- CH2CNH* → CH2CN* + H* on the Al-terminated RuAl(100) surface: harmonic transition-state theory on RPBE//rev-vdW-DF2 log10 of the forward rate constant in s⁻¹ (200 °C) -2.1, log10 of the forward rate constant in s⁻¹ (300 °C) 0.7, log10 of the forward rate constant in s⁻¹ (400 °C) 2.6, log10 of the backward rate constant in s⁻¹ (300 °C, per site at unit coverages) 1.9, log10 of the reaction probability per collision from the gas (300 °C) -2.9
- the reaction OH* → H* + O* on Si-terminated IrSi(011) (axes b < a < c): harmonic transition-state theory on optB88-vdW//rev-vdW-DF2 (remark: the same calculation in rev-vdW-DF2 missed its lab check on barriers) log10 of the forward rate constant in s⁻¹ (200 °C) -1.4, log10 of the forward rate constant in s⁻¹ (300 °C) 1.0, log10 of the forward rate constant in s⁻¹ (400 °C) 2.7, log10 of the backward rate constant in s⁻¹ (300 °C, per site at unit coverages) 10.1
- reaction cyclo[CH(SiH2)CHCHCHCH]* → cyclo[CH(SiH)CHCHCHCH]* + H* on Si-terminated C49-TiSi2(021) (axes a < c < b): harmonic transition-state theory on r2SCAN+rVV10//rev-vdW-DF2 (remark: the same calculation in rev-vdW-DF2 missed its lab check on barriers; the saddle has no imaginary mode on a rigid slab; the surface itself rearranges; the barrier may be too low, as DFT didn't follow the whole path) log10 of the forward rate constant in s⁻¹ (200 °C) 9.1, log10 of the forward rate constant in s⁻¹ (300 °C) 9.8, log10 of the forward rate constant in s⁻¹ (400 °C) 10.3, log10 of the backward rate constant in s⁻¹ (300 °C, per site at unit coverages) 3.9
- CH3O* → HCHO* + H* on Si-terminated HfSi(210) (b < c < a): harmonic transition-state theory on RPBE//rev-vdW-DF2 log10 of the forward rate constant in s⁻¹ (200 °C) -6.1, log10 of the forward rate constant in s⁻¹ (300 °C) -3.0, log10 of the forward rate constant in s⁻¹ (400 °C) -0.8, log10 of the backward rate constant in s⁻¹ (300 °C, per site at unit coverages) 5.6
- bond scission of adsorbed MoO(OH)I2 that gives MoO2I2* and H* on molybdenum (321): harmonic transition-state theory on optB88-vdW//rev-vdW-DF2 (remark: the same calculation in rev-vdW-DF2 missed its lab check on barriers; a bond is so stretched that an adsorbate may be little more than its pieces; the barrier may be far too high, as the path may not begin at the reactant's lowest pose) log10 of the forward rate constant in s⁻¹ (200 °C) 5.4, log10 of the forward rate constant in s⁻¹ (300 °C) 6.8, log10 of the forward rate constant in s⁻¹ (400 °C) 7.7
- reaction Ru(C2H5)Cp(CO)2* → RuCp(CO)2* + C2H5* on Ru(10-11): harmonic transition-state theory on optB88-vdW//rev-vdW-DF2 (remark: the same calculation in rev-vdW-DF2 missed its lab check on barriers; further bonds break past the saddle) log10 of the forward rate constant in s⁻¹ (200 °C) 7.1, log10 of the forward rate constant in s⁻¹ (300 °C) 8.3, log10 of the forward rate constant in s⁻¹ (400 °C) 9.1, log10 of the backward rate constant in s⁻¹ (300 °C, per site at unit coverages) -4.4, log10 of the reaction probability per collision from the gas (300 °C) 0.0
- dehydrogenation of N2H4* to NH2NH* by adsorbed N,N'-dimethylacetamidinate to form the adsorbed amidine on Rh(111), HMe-amd: N,N'-dimethylacetamidine, Me-amd: N,N'-dimethylacetamidinate: harmonic transition-state theory on r2SCAN+rVV10//rev-vdW-DF2 (remark: the same calculation in rev-vdW-DF2 missed its lab check on barriers; the slab's lower magnetic state isn't used) log10 of the forward rate constant in s⁻¹ (200 °C, per site at unit coverages) 7.1, log10 of the forward rate constant in s⁻¹ (300 °C, per site at unit coverages) 7.7, log10 of the forward rate constant in s⁻¹ (400 °C, per site at unit coverages) 8.1, log10 of the backward rate constant in s⁻¹ (300 °C, per site at unit coverages) 6.3
- step Ta(CH3O)2* + H* → Ta(CH3O)* + CH3OH* on TaSi2(10-12) with Si termination: harmonic transition-state theory on r2SCAN+rVV10//rev-vdW-DF2 (remark: the same calculation in rev-vdW-DF2 missed its lab check on barriers; a lower path, on which other bonds change too, may exist) log10 of the forward rate constant in s⁻¹ (200 °C, per site at unit coverages) -5.7, log10 of the forward rate constant in s⁻¹ (300 °C, per site at unit coverages) -2.3, log10 of the forward rate constant in s⁻¹ (400 °C, per site at unit coverages) 0.0, log10 of the backward rate constant in s⁻¹ (300 °C, per site at unit coverages) 7.4
- bond scission of adsorbed CH2CHCCH2 that gives CH2CCHCH* and H* on iridium (111): harmonic transition-state theory on RPBE//rev-vdW-DF2 log10 of the forward rate constant in s⁻¹ (200 °C) 6.5, log10 of the forward rate constant in s⁻¹ (300 °C) 7.6, log10 of the forward rate constant in s⁻¹ (400 °C) 8.4, log10 of the backward rate constant in s⁻¹ (300 °C, per site at unit coverages) 7.5
- bond scission of adsorbed CH3CH(CH2)OH that gives CH3C(CH2)OH* and H* on copper (111): harmonic transition-state theory on optB88-vdW//rev-vdW-DF2 (remark: the same calculation in rev-vdW-DF2 missed its lab check on barriers) log10 of the forward rate constant in s⁻¹ (200 °C) 5.4, log10 of the forward rate constant in s⁻¹ (300 °C) 6.9, log10 of the forward rate constant in s⁻¹ (400 °C) 7.9, log10 of the backward rate constant in s⁻¹ (300 °C, per site at unit coverages) 4.4
- CH3CO* dissociation into CH3* and CO* on Ni(111): harmonic transition-state theory on rev-vdW-DF2 (remark: this method missed its lab check on barriers) log10 of the forward rate constant in s⁻¹ (200 °C) 3.5, log10 of the forward rate constant in s⁻¹ (300 °C) 5.2, log10 of the forward rate constant in s⁻¹ (400 °C) 6.5, log10 of the backward rate constant in s⁻¹ (300 °C, per site at unit coverages) -1.8
- the reaction SiCl2I2* → SiClI2* + Cl* on Ru/Si-terminated CsCl-type RuSi(110): harmonic transition-state theory on rev-vdW-DF2 (remark: this method missed its lab check on barriers; the path may rise further; it probably has a faster way to split; only an estimate, as no saddle converged; further bonds break past the saddle) log10 of the forward rate constant in s⁻¹ (200 °C) 11.1, log10 of the forward rate constant in s⁻¹ (300 °C) 11.3, log10 of the forward rate constant in s⁻¹ (400 °C) 11.4, log10 of the backward rate constant in s⁻¹ (300 °C, per site at unit coverages) 0.1, log10 of the reaction probability per collision from the gas (300 °C) 0.0
- surface reaction Ta(HF)(NH)F* → Ta(NH)F* + HF* on the N termination of ε-phase TaN(10-11): harmonic transition-state theory on rev-vdW-DF2 (remark: this method missed its lab check on barriers; freeing the products takes more than this barrier; a reactant or product has no intact minimum) log10 of the forward rate constant in s⁻¹ (200 °C) 8.6, log10 of the forward rate constant in s⁻¹ (300 °C) 9.5, log10 of the forward rate constant in s⁻¹ (400 °C) 10.1
- surface reaction SiCl3N(C(CH3)(NCH3))(CH3)(ads) → Me-amd(ads) + SiCl3(ads) on δ-Ni2Si(100) (Ni termination, b < a < c), Me-amd: N,N'-dimethylacetamidinate: harmonic transition-state theory on RPBE//rev-vdW-DF2 (remark: a lower, chelated state may have been missed; DFT didn't follow the whole path; further bonds break past the saddle; the reactant is unbound in this method, so this means little) log10 of the forward rate constant in s⁻¹ (200 °C) 4.7, log10 of the forward rate constant in s⁻¹ (300 °C) 6.0, log10 of the forward rate constant in s⁻¹ (400 °C) 6.9
- the reaction MoOI* → MoI* + O* on Si-terminated hexagonal MoSi2(10-11): harmonic transition-state theory on optB88-vdW//rev-vdW-DF2 (remark: the same calculation in rev-vdW-DF2 missed its lab check on barriers) log10 of the forward rate constant in s⁻¹ (200 °C) 7.6, log10 of the forward rate constant in s⁻¹ (300 °C) 8.5, log10 of the forward rate constant in s⁻¹ (400 °C) 9.2, log10 of the backward rate constant in s⁻¹ (300 °C, per site at unit coverages) 10.1
- the reaction Ir(acac)* + H* → Ir* + Hacac* on Al/Ir-terminated IrAl(110), Hacac: acetylacetone (enol), acac: acetylacetonate: harmonic transition-state theory on rev-vdW-DF2 (remark: this method missed its lab check on barriers) log10 of the forward rate constant in s⁻¹ (200 °C, per site at unit coverages) -4.6, log10 of the forward rate constant in s⁻¹ (300 °C, per site at unit coverages) -1.6, log10 of the forward rate constant in s⁻¹ (400 °C, per site at unit coverages) 0.6, log10 of the backward rate constant in s⁻¹ (300 °C, per site at unit coverages) 5.9